Crystal & System & Method & Remark & Arrhenius activation energy of the reaction from the adsorbed state (250 °C) [eV] & Log10 of the rate constant of the reaction from the adsorbed state in s⁻¹ (250 °C) & Log10 of the reverse rate constant in s⁻¹ (250 °C) & Arrhenius activation energy of desorption of the gaseous product (250 °C) [eV] & Log10 of the rate constant of desorption of the gaseous product in s⁻¹ (250 °C) & Log10 of the reaction probability per collision (250 °C) \\
\hline
a-SiO$_2$ (4.1 OH/nm²) & reaction [C8H11O2Si]* + Mo(CO)6 → [C8H11O2Si]Mo(CO)5* + CO at a full inhibitor layer of trimethoxy(phenyl)silane (bound by SiPh(OMe)3 + H* → SiC8H11O2* + CH4O; 2.1 per nm²), 1.45 nm² slab cell, gas phase at 10 Pa & transition-state theory on rev-vdW-DF2//r²SCAN+rVV10 & not checked against measurements; one patch of a glass that a learned potential made; the slab has a lower form; with estimated vibrations & 1.27 & 0.8 & 8.7 & 0.11 & 12.5 & -11.6 \\